Task: estimate the HISS result for HfTaCN (Pmma) (lattice parameters set to HfZrCN values).
Answer: N(E) within ~0.2 eV of E_F 0.161 states/eV per atom

Task: estimate the OFR2 result for Ir2Si3 (P-3m1) (lattice parameters set to Co2Si3 values).
Answer: N(E) within ~0.2 eV of E_F 0.177 states/eV per atom

Q: What does GGA-PBEsol give for TiAl3-type Pd3In (I4/mmm) (biaxial ε_∥ = -1%, (110) plane)?
A: The N(E) within ~0.2 eV of E_F is 0.418 states/eV per atom, the mean Fermi velocity ⟨v_F⟩ is 6.271 10⁵ m/s, the strain energy E_s is 2.081 meV per atom and the mean in-plane stress σ_∥ (positive = tensile) is -2.171 GPa.

Task: estimate the HSEsol result for Hf2TaC2 (R-3m).
Answer: N(E) within ~0.2 eV of E_F 0.575 states/eV per atom